r2SCAN predicts that the (010) face of monoclinic MgNb2O8Zr in P2 (remark: may be polar) has a surface energy of 1.42 J/m². r2SCAN gives the (110) face of protoenstatite (MgO3Si) a surface energy of 1.06 J/m². r2SCAN predicts that the (101) face of tetragonal Mo8O10Zn in I4_1md has a surface energy of 2.00 J/m². r2SCAN predicts that the (151) face of orthorhombic Au2Bi2Ca3 in Cmmm has a surface energy of 0.62 J/m². r2SCAN+rVV10 gives the (001) face of tetragonal AgCdCuSiTe4 in I-4 a surface energy of 0.53 J/m². r2SCAN gives the (014) face of orthorhombic DyN2Ta in Pnma a surface energy of 2.05 J/m². r2SCAN predicts that the (331) surface of Ni2TiSi in Fm-3m (no spin) has a surface energy of 2.01 J/m². r2SCAN+rVV10 predicts that the (111) face of cubic Cu3HfTe4 in P-43m has a surface energy of 0.64 J/m².